Mg5(BO3)3F (space group Pnma, No. 62) by r2SCAN → average net Bader charge per Mg atom 1.77 e, average net Bader charge per B atom 2.42 e, average net Bader charge per O atom -1.69 e, average net Bader charge per F atom -0.92 e
LaCo2Al10 (space group Cmcm, No. 63) by r2SCAN → average net Bader charge per La atom 1.18 e, average net Bader charge per Co atom -2.86 e, average net Bader charge per Al atom 0.45 e
Mg2CrSbO6 (space group P21/m, No. 11) by r²SCAN+U → average net Bader charge per Mg atom 1.77 e, average net Bader charge per Cr atom 1.90 e, average net Bader charge per Sb atom 3.06 e, average net Bader charge per O atom -1.42 e
Ca2Mg3Pd4 (space group Cmce, No. 64) by r2SCAN → average net Bader charge per Ca atom 1.36 e, average net Bader charge per Mg atom 1.46 e, average net Bader charge per Pd atom -1.77 e
KInThBr6 (space group P-31c, No. 163) by r²SCAN+rVV10 → average net Bader charge per K atom 0.86 e, average net Bader charge per In atom 0.76 e, average net Bader charge per Th atom 2.45 e, average net Bader charge per Br atom -0.68 e
MgGa6Sn2 (space group C2/m, No. 12) by r2SCAN → average net Bader charge per Mg atom 1.54 e, average net Bader charge per Ga atom -0.17 e, average net Bader charge per Sn atom -0.25 e
NiPdCuAl (space group I-4m2) by r2SCAN → average net Bader charge per Ni atom -0.53 e, average net Bader charge per Pd atom -1.28 e, average net Bader charge per Cu atom -0.05 e, average net Bader charge per Al atom 1.85 e
LaCr(AsO4)2 (space group P-3m1) by r²SCAN+U → average net Bader charge per La atom 2.29 e, average net Bader charge per Cr atom 2.00 e, average net Bader charge per As atom 2.89 e, average net Bader charge per O atom -1.26 e
Zr2Ni3Pt3 (space group Pmmm, No. 47) by r2SCAN → average net Bader charge per Zr atom 1.81 e, average net Bader charge per Ni atom -0.21 e, average net Bader charge per Pt atom -1.00 e
La3ZrN4 (space group Cmmm, No. 65) by r2SCAN → average net Bader charge per La atom 1.69 e, average net Bader charge per Zr atom 2.21 e, average net Bader charge per N atom -1.82 e
LiTl2AgF8 (space group P-1, No. 2) by r2SCAN → average net Bader charge per Li atom 0.93 e, average net Bader charge per Tl atom 1.96 e, average net Bader charge per Ag atom 0.84 e, average net Bader charge per F atom -0.71 e
LiAc2BiS5 (space group Cmc21, No. 36) by r2SCAN → average net Bader charge per Li atom 0.88 e, average net Bader charge per Bi atom 1.35 e, average net Bader charge per Ac atom 2.09 e, average net Bader charge per S atom -1.28 e